formula, space group, system, method, remark, result, measured
copper niobate, Pbcn, -, r²SCAN+U, -, ΔHf -2.51 eV/atom, -
NbFe₃O₆(011) slab, Cc, -, r2SCAN, may be polar, surface energy γ 0.81 J m-2, -
manganese trifluoride, C2/c, -, HSE06, -, ΔHf -2.73 eV/atom, formation enthalpy = -261 kcal/mol (298.15 K)
Cu₅Ge₂Sb₅, P3, non-spin-polarized, r²SCAN+rVV10, -, ρ 6.88 g/cm3; atomization energy per atom 3.49 eV/atom; DOS at the Fermi level 0.305 per eV per atom, -
Be₂SiON₂, Cmc2₁, -, r2SCAN, -, net spin moment 0.00 Bohr magnetons per atom, -
AuInHfF6, P-42m, -, r2SCAN, -, net spin moment 0.00 Bohr magnetons per atom, -
V₄MnMg₃Cu₂O₁₆, C2/m, -, r²SCAN+U, -, spin-spiral energy gain over the lowest collinear state 0.4 meV per magnetic atom, -
Fe₆MoTi₂, I4₁/amd, -, r2SCAN, -, net spin moment 1.40 Bohr magnetons per atom, -